Simulation summary

Mg2Pd(100) in I4/mcm, 6.3 Å thin film / PBEsol / surface energy γ: 1.29 J/m^2
WAl5 in P6322, Sb_Al (site 1 of 3), on 1 of 30 sublattice sites / r2SCAN / N(E) within ~0.4 eV of EF: 0.227 states/eV per atom
La2Zn2In in P4/mbm / PET-OMAD-S (machine-learned potential) / arithmetic mean of the Voigt and Reuss shear moduli: 24.82 GPa / VRH Young's modulus: 65.11 GPa / C11: 90.44 GPa / C12: 30.89 GPa / C13: 47.77 GPa / C33: 85.66 GPa
GaAl4B3N8 in Cm, N_i[0], 48 atoms per supercell / r2SCAN / largest host-atom relaxation distance: 2.459 Å
NaLi2CrO4(100) in I-42m, 10.0 Å thin film / PBEsol / magnetization M: 0.12 Bohr magnetons per atom
CrB-type NiB, O_B, x_O = 12.5% / r²SCAN+rVV10 / N(E) within ~0.4 eV of EF: 0.362 states/eV per atom
Mg5Sn2 in C2/c, neutral Mg vacancy (11-fold site), 28-atom cell, Mg-rich / r2SCAN / formation enthalpy: 0.18 eV
Y2Cu3Ga2 in C2/m / r2SCAN / average distance from Ga to its 5 nearest neighbors: 2.604 Å
KNaWO2F4 in P4/nmm, W_Na[0], 36 atoms per supercell / PBEsol (remark: doubtful: the moment doesn't fit the electron count, so bands are partly filled on this k-mesh) / net spin magnetization integrated over the cell: 0.640 μ_B / largest atomic spin magnetic moment: 0.401 μ_B
TaNb2W13 in Amm2 / PBEsol / N(E) within ~0.4 eV of EF: 0.421 states/eV per atom / ΔE_mix vs. Amm2 Ta3W13 and Amm2 Nb3W13: 1.294 meV per atom
NiPdIr4Si4 in C2/m / r2SCAN / N(E) within ~0.4 eV of EF: 0.421 states/eV per atom / arithmetic mean of the Voigt and Reuss shear moduli: 51.27 GPa / VRH Young's modulus: 143.0 GPa / ΔE_mix vs. P-3m1 NiIr2Si2 and P-3m1 PdIr2Si2: 7.554 meV per atom / Poisson's ratio from the Hill-averaged bulk and shear moduli: 0.395 / longitudinal acoustic velocity (polycrystalline average): 4.858 km s⁻¹
Na2Mn3Cl8 in R-3m, O_Cl (3-fold site), on 1 of 16 sublattice sites / HSE06 / calculated largest energy gap near the Fermi level: 3.300 eV / calculated electronic gap between occupied and empty levels: 0.000 eV / net spin magnetization integrated over the cell: 29 μ_B / largest atomic spin magnetic moment: 4.557 μ_B
MoMn2B4(100) in Immm, 4.5 Å thin film / BEEF-vdW / magnetization M: 0.64 Bohr magnetons per atom
RhAl6Ge2 in P-62m, (10-10) surface, 11.6 Å film / r²SCAN+SOC / surface energy γ: 0.75 J/m^2
YLu2AlLa12O4 in Pmm2 / MACE-MPA-0 (machine-learned potential) / arithmetic mean of the Voigt and Reuss shear moduli: 31.39 GPa / VRH Young's modulus: 79.45 GPa / ω_max(Γ) of the simulation cell: 293.2 cm⁻¹ / ΔE_mix vs. Pmma YLuLa6O2 and Pmma LuAlLa6O2: 9.108 meV per atom / Poisson's ratio from the Hill-averaged bulk and shear moduli: 0.265 / longitudinal acoustic velocity (polycrystalline average): 3.826 km s⁻¹
Pd4Ni, (001) thin film, ≈9-Å-thick layer, film plane {100} in the underlying cubic frame / PBEsol / magnetization M: 0.39 Bohr magnetons per atom
Yb2PdPt5 in I4/mmm / r2SCAN / N(E) within ~0.4 eV of EF: 4.198 states/eV per atom / arithmetic mean of the Voigt and Reuss shear moduli: 64.84 GPa / VRH Young's modulus: 172.9 GPa / ΔE_mix vs. Pm-3m YbPt3 and Pm-3m YbPd3: -7.370 meV per atom / Poisson's ratio from the Hill-averaged bulk and shear moduli: 0.334 / longitudinal acoustic velocity (polycrystalline average): 3.845 km s⁻¹
Rb3PdF5 in P4/mbm, Br_F (next to 4 Rb), on 1 of 20 sublattice sites / PBEsol / substitution energy: 1.96 eV
GeBi2Te4 in R-3m, Co_Bi, on 1 of 8 sublattice sites / BEEF-vdW / substitution energy: 1.42 eV
AuTlS2 in P4/mbm, (100) surface, 7.4 Å film / r2SCAN / surface energy γ: 0.17 J/m^2
YRhPdIn in F-43m / PET-OMat-S (machine-learned potential) / atomic volume: 19.0 Å^3/atom
Na5LiO6 in R32 / OFR2 / formation energy per atom: -1.10 eV per atom
Hf3P(100) in I-4, 10.6 Å thin film / optB88-vdW (remark: doubtful: it includes the strain energy of another functional's geometry) / surface energy γ: 2.14 J/m^2
KHS(11-20) in R3m, 4.9 Å thin film / HSE06 / ionization potential: 5.70 eV
NiCu2Sn4(010) in C2/m, 4.1 Å thin film / r²SCAN+rVV10 / N(E) within ~0.2 eV of EF: 0.527 states/eV per atom
Ag3Al5 in Cm / PBEsol / lowest optical-branch frequency at the BZ center (negative for an imaginary mode): 75.51 cm⁻¹
Ag2Zn8Ga in C2/m / optPBE-vdW (remark: doubtful: it includes the strain energy of another functional's geometry) / formation energy per atom: 0.03 eV per atom
PtNi8(100) in I4/mmm, 7.5 Å thin film / HSE06 (remark: doubtful: it includes the strain energy of another functional's geometry) / surface energy γ: 1.53 J/m^2
perovskite YVO3(001) in Pnma, 7.8 Å thin film / HSE12s / largest atomic spin magnetic moment: 1.666 μ_B
CoPtNiAl in R3m / MACE-MPA-0 (machine-learned potential) / atomic volume: 13.2 Å^3/atom
Hf3Co2Au3 in P-62m, Li_Au, on 1 of 9 sublattice sites / r2SCAN / substitution energy: 0.89 eV
Pt4PdCu4 in I4/mmm, V_Cu[0], vs. pure elements, 27 atoms/cell / SCAN+rVV10 (remark: doubtful: it includes the strain energy of another functional's geometry) / formation enthalpy: 1.57 eV